Task: estimate the VASP (PBE) result for rhodium homoepitaxy on the (100) surface at a growth temperature of 750 K and a growth rate of 10 ML/s.
Answer: diffusion barrier on the terrace 0.800 eV, activation energy for step descent 1.03 eV, log₁₀ of the island density N in cm⁻² 12.31, uncovered seed fraction at 1 ML 21.2 % and atoms embedded in the seed layer by exchange 0.0 %

Q: What does DFT-PBE give for the Pd/Rh(100) system at a growth temperature of 330 K and a deposition flux of 0.05 monolayers/s?
A: The diffusion barrier on the terrace is 0.725 eV and the activation energy for step descent is 0.814 eV.

Task: estimate the DFT-PBE result for the Cu/Pd(100) system at a growth temperature of 345 K and a deposition flux of 0.001 monolayers/s.
Answer: diffusion barrier on the terrace 0.674 eV

Q: What does DFT-PBE give for Au/Pd(100) grown at +2% strain, 400 K and 2 ML s⁻¹?
A: The diffusion barrier on the terrace is 0.633 eV and the activation energy for step descent is 0.529 eV.

Task: estimate the DFT-PBE result for Cu on Rh(100), at 400 K and 0.03 ML/s.
Answer: diffusion barrier on the terrace 0.592 eV

Task: estimate the DFT-PBE result for Cu on Cu(100) at +2% strain, at 365 K and 0.02 ML/s.
Answer: diffusion barrier on the terrace 0.589 eV and activation energy for step descent 0.601 eV

Task: estimate the VASP (PBE) result for palladium homoepitaxy on the (100) surface at a growth temperature of 560 K and a growth rate of 0.2 ML/s.
Answer: diffusion barrier on the terrace 0.737 eV, log₁₀ of the island density N in cm⁻² 11.82, uncovered seed fraction at 1 ML 4.94 % and atoms embedded in the seed layer by exchange 0.0 %

Q: What does DFT-PBE give for Ag on Ag(100), at 390 K and 100 ML/s?
A: The diffusion barrier on the terrace is 0.434 eV and the activation energy for step descent is 0.500 eV.